Within PBEsol on HSE06 geometries, the complex formed by a Cl-for-O substitution and an Al-for-Zr substitution in m-ZrO<sub>2</sub> (charge -1, spin 1/2, on the O site with 3 Zr at a mean 2.09 Å, about C1 symmetry, nucleus: Zr with 7 O at 2.03 to 2.33 Å, 3.96 Å from the atom with the most spin) (remark: not checked against measurements) is found to have a C<sub>Q</sub>(⁹¹Zr) of -31.9 MHz. Within HSE06, Y on Hf's site next to interstitial H in HfZrO4 (Pc) (polar orthorhombic phase, Hf and Zr in alternate (001) planes, charge -1, spin 1/2, about C1 symmetry, nucleus: Zr with 7 O at 2.10 to 2.30 Å and 1 H at 2.57 Å, with the most spin) (remark: not checked against measurements; this charge is never the stable one) is found to have a C<sub>Q</sub>(⁹¹Zr) of 32.1 MHz and an asymmetry parameter η of 0.45.